Computed values

Compound; Symmetry; Functional; Result
In3TaHf4; I4/mmm, No. 139; r2SCAN; "elastic stiffness C11 150 GPa; elastic stiffness C12 110 GPa; elastic stiffness C13 88.8 GPa; elastic stiffness C33 163 GPa; elastic stiffness C44 86.1 GPa; elastic stiffness C66 81.0 GPa"
TbTmO4H2; Pm, No. 6; r2SCAN shifted to the HSE06 gap; "refractive index at 589 nm normal to the ab plane 1.82; refractive index n along [010] at λ = 589 nm 1.87; index of refraction along a at a wavelength of 589 nm 1.87"
NbFe2Ge; Fm-3m, No. 225; r2SCAN; "real part ε_1 of the complex permittivity for 633 nm light 7.4; imaginary part of the dielectric function at 633 nm 24"
Sn2Rh3La; P6/mmm, No. 191; r2SCAN; electronic density of states at the Fermi level N(E_F) 0.42 per eV per atom
CuRu5Nb2B2; P4/mbm, No. 127; r2SCAN; "imaginary part of the interband dielectric function at 3 eV 25; imaginary part of the interband dielectric function at 5 eV 12"
InRuCsH6; P312, No. 149; r2SCAN; "modulus of rigidity (G) 9.3 GPa; Young's modulus E 25.8 GPa; Poisson's coefficient ν 0.39; volumetric mass density 4.50 g/cc; K 37.3 GPa; universal anisotropy index A^U 37"
AgAu14Ge; Amm2; r2SCAN; "occupation n_4d per Ag atom 9.8; E_F-referenced center of mass of the occupied Ag 4d partial DOS -4.75 eV; occupation n_5d per Au atom 9.8; E_F-referenced center of mass of the occupied Au 5d partial DOS -4.33 eV; occupation n_4s per Ge atom 1.8; E_F-referenced center of mass of the occupied Ge 4s partial DOS -8.18 eV"
Cd6GeO8; Fm-3m, No. 225; r2SCAN+SOC; electronic band gap at the r2SCAN+SOC level 0.51 eV